## SiO2 on a 4H-SiC(1-100) substrate, C atom (bonded to 4 Si at 1.88 to 1.92 Å; 4.8 Å from the defect's centre; 1.0 Å into the 4H-SiC from the interface) at interstitial H (charge +1; 1.3 Å into the amorphous SiO2 from the interface) in a stack
HSE06 ΔSCF results
remark: atoms' shifts narrowly missed their lab check; one small model of the interface
C 1s CLS vs. the same atom with the defect absent: 0.39 eV

## PH3 adsorbed on α-quartz SiO2(0001) with 9.7 F per nm², coverage 0.70 per nm², intact
r2SCAN+rVV10 results
remark: not checked against measurements
adsorbate binding energy Eb (more negative = stronger binding): -0.21 eV

## aluminium nitride, B_{Al}-Ca_{Al} associate, charge 0, spin 1/2, about Cs symmetry, nucleus: Al with 4 N at 1.88 to 1.90 Å, 4.59 Å from the atom with the most spin, mean of 2 alike
HSE06 results
aluminum-27 nuclear quadrupole coupling eQV_zz/h: 1.02 MHz
EFG asymmetry parameter η: 0.83
atomic spin population (Voronoi partitioning): 0.004 electrons
local p-channel spin population (PAW-sphere projection): 0.002 electrons
d-orbital spin population in the atom's PAW sphere: 0.001 electrons

## MoN (Pnma), Sc migration by the vacancy mechanism, on Mo's site, paired with a vacancy of Mo, axes b < c < a
optB86b-vdW on r2SCAN geometries results
remark: the same calculation in r2SCAN missed its lab check; the perfect host can distort, which makes this less sure; a structure wasn't relaxed in its final electronic state
Q at fixed vacancy concentration: 2.73 eV